Simulation summary

Within r2SCAN, LaFeOsSi2 [#119] (spin-unpolarized) is found to have a ΔH_f of -0.6 eV per atom.
Within r2SCAN, TiMoN2 [P-6m2] is found to have a ΔH_f of -1.2 eV per atom.
WMo2O6 [P42/mnm] was studied in r2SCAN+U, where its ΔH_f equals -2.1 eV per atom.
Experiment gives ZrBr3 (phase not stated) a formation enthalpy of -631.8 kJ/mol. ZrBr3 [#70] was studied in r2SCAN+rVV10, where its ΔH_f equals -1.6 eV per atom.
Within r2SCAN+U+rVV10, WB2O6 [#18] is found to have a ΔH_f of -2.4 eV per atom.
Within r2SCAN, AgRu2O4 [Pnma] is found to have a ΔH_f of -0.8 eV per atom.
Within r2SCAN+rVV10, Sc2TeI4 [Im-3m] is found to have a ΔH_f of -1.4 eV per atom.
Within r2SCAN, Ti10Nb2Mo4N15 [I4/mmm] is found to have a ΔH_f of -1.5 eV per atom.